DFT results

compound	system	theory	remark	result
SiO₂(101) (α-cristobalite, 4.9 single silanols/nm²)	band of the Si-O stretch of OH bonded to Al and Si (one mode per cell) at the reacting site before the step Al-O-H* + HfCl4 → Al-O-HfCl3* + HCl (earlier: AlMe3 monomer binds at O-H and loses Me as CH4, then H2O replaces the grafted group's Me with OH, releasing CH4 (twice)), cell area 1.6 nm²	PBEsol	not checked against measurements; less sure, as it couples to atoms that were held; rough, from few k-points	absolute IR intensity A per cell (E ∥ surface, both directions summed) 480 km/mol
clean Ru(0001)	band of the Ru-C stretch of CH bonded to two C and Ru (mixed with the skeletal bend at CH bonded to two C and Ru; one mode per cell) at the reacting site before the step C5H5* + H* → CpH (earlier: CpH dissociates at a bond to H), cell area 1.0 nm²	rev-vdW-DF2	not checked against measurements	out-of-plane IR intensity per cell 0.0 km/mol
H-saturated Si(100)-2×1 (two H per dimer, one on each Si)	band of the Si-H stretch of SiH bonded to three Si (the lower in wavenumber of 2 such; one mode per cell) at the reacting site after the step Si-H* + Mo(NtBu)2(NMe2)2 → Si-Mo(NtBu)2(NMe2)* + HNMe2, cell area 1.2 nm²	PBEsol	not checked against measurements; the product may have lower forms; rough, from few k-points	absolute IR intensity A per cell (E ∥ surface, both directions summed) 26 km/mol
clean Mo(110)	band of the antisymmetric deformation of CH3 bonded to three Mo (mixed with the umbrella of CH3 bonded to three Mo; the lower in wavenumber of 2 such; one mode per cell) at the reacting site before the step Me* → CH2* + H* (earlier: Me is adsorbed alone), cell area 1.1 nm²	rev-vdW-DF2	not checked against measurements	out-of-plane IR intensity per cell 6.1 km/mol
a-InGaZnO₄ with 6.9 surface OH sites per nm²	band of the O-H stretch of hydrogen-bonded OH bonded to Ga and In (one mode per cell) at the reacting site before the step O-H* + WF6 → O-WF5* + HF, cell area 1.2 nm²	rev-vdW-DF2	not checked against measurements; one small patch, and a learned potential made the glass	out-of-plane IR intensity per cell 7.7 km/mol
bare La₂O₃(0001) in its hexagonal phase	band of the Hf-Cl stretch of Cl bonded to Hf (mixed with the La-O stretch of O bonded to Hf and two La; one mode per cell) at the reacting site after the step HfCl4 → HfCl3* + Cl*, cell area 1.2 nm²	rev-vdW-DF2	not checked against measurements; other bonds also changed, which the equation doesn't show; the product may have lower forms	out-of-plane IR intensity per cell 59 km/mol
clean Cu(111)	band of the N-H stretch of NH bonded to C and two Cu (one mode per cell) at the reacting site after the step aniline → NHPh* + H* (aniline dissociates at a bond to H), cell area 0.9 nm²	rev-vdW-DF2	not checked against measurements; the product may have lower forms	out-of-plane IR intensity per cell 0.5 km/mol
germanium (100)-(2×1) surface with one SH group and one hydrogen atom per dimer and the groups lined up on one side of the row	band of the symmetric C-H stretch of CH3 bonded to Si (3 modes per cell) at the reacting site after the step S-H* + SiMe3(NMe2) → S-SiMe3* + HNMe2, cell area 1.3 nm²	rev-vdW-DF2	not checked against measurements; the product may have lower forms	out-of-plane IR intensity per cell 5.2 km/mol
β-Si₃N₄(0001) with 6.0 NH₂/nm² and 6.0 NH/nm²	band of the antisymmetric N-H stretch of weakly hydrogen-bonded NH2 bonded to Si (2 modes per cell) at the reacting site after the step N-H* + SiPh(OMe)3 → N-SiPh(OMe)2* + MeOH, cell area 1.5 nm²	PBEsol	not checked against measurements; the product may have lower forms; rough, from few k-points	absolute IR intensity A per cell (E ∥ surface, both directions summed) 330 km/mol
clean Ir(111)	band of the Mo-Cl stretch of Cl bonded to Ir and Mo (one mode per cell) at the reacting site after the step MoO2Cl2 → MoOCl2* + O*, cell area 1.0 nm²	rev-vdW-DF2	not checked against measurements; the product may have lower forms	out-of-plane IR intensity per cell 5.4 km/mol
a-HfO₂ with 6.7 surface OH sites per nm²	band of the bend of OH bonded to two Hf (the 4th highest in wavenumber of 4 such; one mode per cell) at the reacting site after the step O-H* + MoO2Cl2 → O-MoO2Cl* + HCl, cell area 1.2 nm²	rev-vdW-DF2	not checked against measurements; one small patch, and a learned potential made the glass; the product may have lower forms	out-of-plane IR intensity per cell 3.6 km/mol
bare InAs(110) surface	band of the In-O stretch of O bonded to In and Mo (mixed with the skeletal bend at Mo bonded to As, Cl and two O; skeletal bend at In bonded to three As and O; one mode per cell) at the reacting site after the step MoO2Cl2 → MoO2Cl* + Cl*, cell area 1.6 nm²	r2SCAN+rVV10	not checked against measurements; the product may have lower forms	out-of-plane IR intensity per cell 1.5 km/mol
clean (1̄11) facet of m-ZrO₂	band of the Si-O stretch of O bonded to Si and two Zr (mixed with the skeletal bend at Si bonded to three C and O; one mode per cell) at the reacting site after the step SiMe3(NMe2) → SiMe3* + NMe2*, cell area 1.3 nm²	PBEsol	not checked against measurements; the product may have lower forms; rough, from few k-points	absolute IR intensity A per cell (E ∥ surface, both directions summed) 41 km/mol
W(110) with a (2×1) half-layer of O in threefold hollows	band of the skeletal bend at N bonded to two C and two W (mixed with the antisymmetric W-N stretch of N bonded to two C and two W; the lower in wavenumber of 2 such; one mode per cell) at the reacting site after the step SiMe3(NMe2) → SiMe3* + NMe2*, cell area 1.1 nm²	rev-vdW-DF2	not checked against measurements; the product may have lower forms	out-of-plane IR intensity per cell 0.0 km/mol
H-terminated Si₀.₅Ge₀.₅(100)-(2×1) (one H per dimer atom)	band of the antisymmetric C-H stretch of CH2 bonded to C and N (one mode per cell) at the reacting site after the step Si-H* + Hf(NEtMe)4 → Si-Hf(NEtMe)3* + HNEtMe, cell area 1.2 nm²	PBEsol	not checked against measurements; one random arrangement of the alloy; the product may have lower forms; rough, from few k-points	absolute IR intensity A per cell (E ∥ surface, both directions summed) 46 km/mol
hydroxylated α-Al2O3(0001), with 15.3 bridging OH per nm²	band of the O-H stretch of OH bonded to Hf (one mode per cell) at the reacting site after the step O-H* + O-Hf(OH)3* → (O)2Hf(OH)2* + H2O (earlier: HfCl4 binds at O-H and loses Cl as HCl, then H2O replaces the grafted group's Cl with OH, releasing HCl (three times)), 1.4 nm² cell	r2SCAN+rVV10	not checked against measurements; the product may have lower forms	out-of-plane IR intensity per cell 46 km/mol